{"formula": "rhombohedral TlLuSe2", "sg": "R-3m, #166", "case": "compare: mixture", "xc": "LDA against the same mixture", "energy in LDA above the mixture of its competing phases [meV per atom]": -57}
{"formula": "tetragonal Co2NiB", "sg": "I-4, #82", "xc": "DFT-r2SCAN", "largest atomic moment [μB]": 1.77, "magnetisation [T]": 1.05, "size of the spin polarisation at Fermi level [%]": 45, "lead of parallel spins over the best other order [meV per magnetic atom]": 86.8}